Computed values

AuTa (Pm-3m), 1/1 superlattice
functional: LDA
volume: 17.0 Å³ per atom

Ti2ZrRh (P4/mmm)
functional: r²SCAN
energy of formation: -0.42 eV per atom

potassium thiogallate (KGaS2) (C2/c)
functional: TPSSh
theoretical band gap: 4.17 eV

InGa3P3As (R3m), -0.5% biaxial strain in the (0001) plane
functional: r²SCAN
theoretical band gap: 0.79 eV

ZnNa2O2 (R-3m)
functional: SevenNet-0 (machine-learned potential)
remark: doubtful: it relaxed to a cell whose proportions differ from the given one's by over 8%
volume: 17.7 Å³ per atom

ScBr2I (C2/m)
functional: r2SCAN+rVV10
lowest optical phonon at the zone centre (negative if imaginary): -198.1 cm⁻¹

α-ThSi2-type lanthanum digermanide, +1.5% uniaxial strain parallel to [001]
functional: GGA-PBEsol
lowest optical phonon at the zone centre (negative if imaginary): 56.54 cm⁻¹

Bi2TlAl (I-42d)
functional: GGA-PBEsol
lowest optical phonon at the zone centre (negative if imaginary): 13.01 cm⁻¹